First-principles data

1. 6-atom Au cluster on Ru(0001), with a full layer of H in fcc hollows, unreacted with the surface: RPBE (remark: the same calculation in r2SCAN+rVV10 missed its lab check; a larger cell may hold a lower, longer shape; rests on an intact structure that is metastable against reacting with the surface) energy of the heaped or upright form less the flat-lying form -0.23 eV
2. gaseous MoOCl(NEt2)⁻, doublet, anion of: chloro(diethylamido)oxomolybdenum: ωB97X-D3(BJ) zero-point energy 3.868 eV